bare (0001) face of beta-Si3N4, N atom (bonded to 2 C and Zr, and to Si of the surface; one of 3 alike) of intact adsorbed ZrCp(NMe2)3, surface coverage 0.67 nm⁻²
functional: r2SCAN on r2SCAN+rVV10 geometries
remark: the surface is metastable, as it has a lower form; partly dissociated, with a bond stretched by over 18%
Bader charge of N (ground state): -1.51 e
Bader charge of N (with the core hole, counting its charge): -1.32 e
adsorbate's gain of Bader electrons with the core hole (which overstates the charge transfer): 0.23
range of the initial-state N 1s shifts over the like atoms (highest less lowest): 0.13 eV

Mo interstitial in a-Ti37Al27C36, seeded in the largest open-volume sites and relaxed, site-averaged
functional: RPBE on r2SCAN geometries
remark: the same calculation in r2SCAN missed its lab check; a learned potential made the glass; an estimate, as the glass settled further at some sites; single hops understate the barrier to diffusion
solution energy at the easiest hop's saddle (against bulk Mo): 1.88 eV

the reaction Ru(cyclo[C(CHCH3)CHCHCHCH])* → Ru* + cyclo[C(CHCH3)CHCHCHCH]* on Ru/Si-terminated CsCl-type RuSi(110) precovered with 12.3 Si per nm², 0.97 nm² cell
functional: harmonic transition-state theory on RPBE//rev-vdW-DF2
remark: the surface itself rearranges
log10 of the forward rate constant in s⁻¹ (200 °C): 3.4
log10 of the forward rate constant in s⁻¹ (300 °C): 5.3
log10 of the forward rate constant in s⁻¹ (400 °C): 6.6
log10 of the backward rate constant in s⁻¹ (300 °C, per site at unit coverages): 4.8

amorphous SiO2 with 1.4 free OH per nm², top Si atom (originally bonded to 4 O) carrying 2 OCH3 (the surface has 2 H on its O atoms), 1.45 nm² cell
functional: r2SCAN+rVV10
remark: a state may be metastable; another Si also takes a fifth neighbour, which the equation doesn't show; one patch of a glass that a learned potential made; the site is in a strained three-membered ring; the surface is metastable, as it has a lower form
outward displacement of the Si atom: -0.15 Å

an O vacancy with added F near the interface of amorphous Al2O3 on SnO(001), 2.7 Å into the SnO from interface 1
functional: HSE06+D3(BJ)
remark: one site in one model; includes a wider rearrangement of the stack; not checked against measurements
binding energy (positive if bound) relative to a free F atom (charge +1 before and after): 4.53 eV

wurtzite GaN (P63mc), Mo-on-Ga substitution (MoGa), charge +2, spin 1/2, about Cs symmetry, nucleus: N with 1 Mo at 1.91 Å and 3 Ga at 2.01 to 2.05 Å, 1.91 Å from the atom with the most spin, mean of 2 alike
functional: r2SCAN on HSE06 geometries
remark: in a test radical the isotropic part was over 25% off the all-electron value
isotropic ¹⁴N hyperfine coupling a: -0.44 MHz
axial ¹⁴N hyperfine coupling b (A∥ = a + 2b): 2.03 MHz

amorphous oxide with a metal composition of In:Ga:Zn = 4:1:1, O atom (bonded to 4 In; to 3 In without the defect; 2.44 Å from the defect) at an O vacancy with one H 2.5 Å away (charge -1; as H on metal; the missing O was bonded to 4 In; the metals nearest to the vacant site are In at 1.9 Å, In at 2.0 Å, In at 2.0 Å, In at 2.4 Å and In at 3.7 Å)
functional: DFT-r2SCAN
remark: such values missed their lab check; a learned potential made the glass; the structure isn't a minimum in HSE06; it may ionize in a larger cell; metals trap two of the electrons, and in HSE06 such forms are almost never as stable as charge +1; includes a lasting rearrangement of the glass
quadrupole coupling C_Q of ¹⁷O: 2.97 MHz
field-gradient asymmetry η: 0.52

amorphous oxide with a metal composition of In:Ga:Zn = 1:3:6, O vacancy holding one H (charge 0; as H on metal; the missing O was bonded to 2 Ga and 2 Zn; nearest metals Ga at 1.8 Å, Ga at 2.1 Å, Zn at 2.5 Å, Zn at 2.9 Å and Zn at 2.9 Å)
functional: DFT-r2SCAN
remark: not checked against measurements; a learned potential made the glass; this form is never the stable one in HSE06
standard deviation of the whole ESR pattern from In, Ga and H hyperfine splittings: 76.4 mT
standard deviation of the whole ESR pattern from In, Ga and H hyperfine splittings (without the nucleus that adds most): 48.2 mT
participation ratio of the spin (as a share of a cell of about 150 atoms): 0.060

1T-HfS2 (P-3m1), Be on Hf's site
functional: r2SCAN+rVV10
Bader charge of the Be atom (defect charge 0): 1.68 e
Bader charge of the Be atom (defect charge -2): 1.69 e

amorphous Ta3N5, reaction Ta-N + HCl → Ta-Cl + H-N of one molecule with one Ta-N bond, mean over 3 typical bonds
functional: PBE0-D3(BJ) on r2SCAN+rVV10 geometries
remark: the same calculation in r2SCAN+rVV10 missed its lab check on reaction energies; a learned potential made the glass; the search is unsure in glasses with a metal; many such bonds gave no path; at some sites the attacked bond doesn't fully break
reaction energy (from the free gas and the empty glass, negative if favourable): 1.12 eV

single Rh_Si defect in the first atomic layer of Ti5Si3(0001) (Si/Ti termination)
functional: rev-vdW-DF2
height of Rh above the clean surface's top atoms: -0.02 Å
displacement of Rh from the lattice site: 0.07 Å
distance from Rh to the nearest Ti: 2.47 Å
Bader charge of Rh: -1.39 e
largest displacement of a host atom: 0.33 Å

amorphous In-Ga-Zn oxide (In:Ga:Zn = 3:2:1), In atom (with a share of the trapped electrons; neighbours O at 2.12, 2.18, 2.26 and 2.45 Å; nearest metal Ga at 3.10 Å; 1.76 Å from the defect) at an O vacancy (charge 0; the missing O was bonded to 2 In and 1 Ga; nearest metals In at 1.5 Å, In at 1.8 Å, Ga at 2.2 Å, In at 3.6 Å and Ga at 3.7 Å)
functional: HSE06 on r2SCAN geometries
remark: such values missed their lab check, which had only other elements; a learned potential made the glass; the structure isn't a minimum in HSE06
quadrupole coupling C_Q of ¹¹⁵In: 240 MHz
field-gradient asymmetry η: 0.38

the reaction CH3OH* → CH3O* + H* on Ru(0001) precovered with 5.9 O per nm², 1.02 nm² cell
functional: harmonic transition-state theory on optB88-vdW//rev-vdW-DF2
remark: the same calculation in rev-vdW-DF2 missed its lab check on clean surfaces' barriers
log10 of the forward rate constant in s⁻¹ (200 °C): 3.6
log10 of the forward rate constant in s⁻¹ (300 °C): 5.3
log10 of the forward rate constant in s⁻¹ (400 °C): 6.4
log10 of the backward rate constant in s⁻¹ (300 °C, per site at unit coverages): 6.5

monoclinic Ga2O3, Ti–Si complex (TiGa–SiGa), charge +1, at a 4-fold site of Ga and a 6-fold site of Ga, Cs symmetry, local vibrational mode: the highest of 4
functional: DFT-r2SCAN
remark: its lab check passed, but had no case like this
isotope shift of the harmonic wavenumber (³⁰Si in place of ²⁸Si at the defect's Si): -11.9 cm-1

Ti (P63/mmc), Cd on Ti's site
functional: optB86b-vdW on r2SCAN geometries
remark: not checked against measurements
solution energy (against bulk Cd): 0.17 eV

HfZrO4 (Pc), W–Ga complex (WHf–GaHf), polar orthorhombic phase, Hf and Zr in alternate (001) planes, charge -1, spin 1, about C1 symmetry, nucleus: Zr with 7 O at 2.08 to 2.29 Å, 3.38 Å from the atom with the most spin
functional: DFT-HSE06
net spin on the atom (in its Voronoi cell): 0.006 electrons
net s spin on the atom (in its PAW sphere): 0.003 electrons
net d spin on the atom (in its PAW sphere): 0.005 electrons

a-ZrF4, reaction Zr(CO)* + 4 F* → Zr vacancy + ZrF4(CO)(g) at a top Zr atom (originally bonded to 6 F), simulation cell with a 1.39 nm² cross-section parallel to the surface
functional: HSE06-D3(BJ)//r2SCAN+rVV10
remark: not checked against measurements; one site of one small amorphous model
desorption energy of the etch product: 2.73 eV

a-In-Zn-O (cation ratio In:Zn = 1:5), O atom (bonded to 1 In and 3 Zn; 3.79 Å from the defect) at interstitial H (charge -1; as a hydroxyl; nearest metals Zn at 2.5 Å, Zn at 2.5 Å, Zn at 2.5 Å, Zn at 2.6 Å and Zn at 3.1 Å)
functional: DFT-r2SCAN
remark: such values missed their lab check; a learned potential made the glass; it may ionize in a larger cell; metals trap two of the electrons, and in HSE06 such forms are almost never as stable as charge +1
quadrupole coupling C_Q of ¹⁷O: -2.50 MHz
field-gradient asymmetry η: 0.21

interstitial H in amorphous In2O3 (in cells of 150 atoms), N = 150 atoms, sample 5, EF − E_CBM = 0, with respect to ½H2
functional: HISS
remark: a learned potential made the glass; not checked against measurements
formation energy at the most stable site (charge +1): -1.20 eV
formation energy at the most stable site (charge -1, counting only the hydride at -1): 1.09 eV
formation energy at the most stable site (charge -1, as a hydroxyl beside two trapped electrons): 0.78 eV

gas-phase proton-transfer reaction ReCl5 + HI → ReCl4I + HCl
functional: transition-state theory with Eckart tunneling on CCSD(T)//ωB97X-D3(BJ) (ωB97X-V for some structures)
remark: the same calculation in ωB97M-V missed its lab check on rates; strong spin-orbit coupling is left out; its basis overbinds saddles with such heavy atoms, so the barrier is probably too low
log10 of the rate constant in cm³ molecule⁻¹ s⁻¹ (100 °C, high-pressure limit): -15.3
log10 of the rate constant in cm³ molecule⁻¹ s⁻¹ (200 °C, high-pressure limit): -14.8
log10 of the rate constant in cm³ molecule⁻¹ s⁻¹ (300 °C, high-pressure limit): -14.4
log10 of the rate constant in cm³ molecule⁻¹ s⁻¹ (400 °C, high-pressure limit): -14.2

clean InAs(110), reaction PH3(g) → PH2* + H* (dissociative adsorption; PH2 goes to the In atom and H to the As atom) at two bonded surface atoms (bare In and bare As), 1.57 nm² cell
functional: rev-vdW-DF2//r2SCAN+rVV10
remark: not checked against measurements
adsorption energy before reaction (negative if bound): -0.57 eV
reaction energy (from the separated reactants to the product): -0.34 eV

B diffusion along the Σ3(112)[1-10] symmetric tilt GB in bcc W
functional: RPBE
remark: the same calculation in r2SCAN missed its lab check
migration barrier of the interstitial B (along [1-10]): 2.33 eV
migration barrier of the interstitial B (along [11-1]): 2.67 eV

6-atom Pt nanocluster on a bare rutile TiO2(110) support, lowest-energy geometry found, no chemical reaction with the support
functional: DFT-PBEsol
remark: the same calculation in r2SCAN+rVV10 missed its lab check; the program warned about an electronic state; depends on the slab's thickness
binding energy per atom against free atoms (positive if bound): 4.61 eV

OH-covered (0001) face of α-Al2O3 bearing 15.3 bridging OH groups per square nanometre, ordered monolayer of the aminosilane C16H34F3NSi (O-H* + R-SiMe2(NMe2) → O-SiMe2R* + HNMe2, R = 12,12,12-trifluorododecyl), surface density 3.41 molecules per nm², 2 in each cell
functional: rev-vdW-DF2
remark: this kind of calculation missed its lab check; such tilts were far too large
mean tilt of the tails from the surface normal: 47.5 degrees